SnInAu [#186] | r2SCAN meta-GGA | volume per atom 24.4 A^3/atom